r2SCAN predicts that beta-berlinite (aluminium orthophosphate) (+1% biaxial strain in the (0001) plane) has a CBM effective mass of 0.54 mₑ. HSE06 gives Sn3SiO8 (I-42m) (on the lattice of Zr3SiO8) a CBM effective mass of 0.22 mₑ. As measured, SiO2 (amorphous) has an electron mass of 0.5 m_e (film, tunnelling effective mass, thermally grown thin oxide, Fowler-Nordheim tunnelling). sX-LDA predicts that α-cristobalite silicon(IV) oxide (P4$_1$2$_1$2, #92) (+4.5% shear strain between [001] and [100]) has a CBM effective mass of 0.55 mₑ. GLLB-SC gives calcite-type indium(III) borate (-1% uniaxial strain along [1-100]) a CBM effective mass of 0.46 mₑ. PBEsol gives GaCa$_2$NaO$_4$ (I$\bar{4}$2m, #121) a CBM effective mass of 0.39 mₑ. HSE06+D3 predicts that C$_{14}$H$_{14}$Cl$_2$N$_2$O$_4$Pt (C2/c, #15) (at 3 GPa) has a CBM effective mass of 2.76 mₑ. LDA gives GaHg$_2$NaS$_4$ (I$\bar{4}$2m, #121) (+1.5% biaxial strain in the (001) plane) a CBM effective mass of 0.11 mₑ. r2SCAN gives BaSF (C2/m) a CBM effective mass of 1.72 mₑ. HSE06 gives Ho2CN2O2 (P-3m1) (at 20 GPa) a CBM effective mass of 0.71 mₑ. r2SCAN+D3(BJ) gives C$_2$H$_6$Hg (P2$_1$/c, #14) (at 0.5 GPa) (remark: doubtful) a CBM effective mass of 1.22 mₑ. LDA gives BTe (Fmm2, #42) (+2.25% shear strain between [010] and [100]) a CBM effective mass of 0.36 mₑ. LDA+U predicts that perovskite thallium manganese trifluoride (+2% uniaxial strain along [001], other dimensions held) (remark: doubtful) has a CBM effective mass of 0.46 mₑ. rVV10 gives C7H7ClN2S (P-1) (at 2 GPa) (remark: doubtful) a CBM effective mass of 2.53 mₑ. When MoSe2 (P63/mmc) is measured, the electron mass is 0.8 m_e (monolayer). GFN1-xTB (tight binding) gives 3R-molybdenum(IV) selenide (remark: doubtful: it relaxed to a cell whose proportions differ from the given one's by over 8%) a CBM effective mass of 0.96 mₑ. rVV10 predicts that C$_6$H$_4$Br$_2$S (P2$_1$/c, #14) (remark: doubtful) has a CBM effective mass of 6.15 mₑ. r2SCAN predicts that GaAl6NAs6 (Cm) (+1.2% uniaxial strain along [100]) has a CBM effective mass of 0.17 mₑ.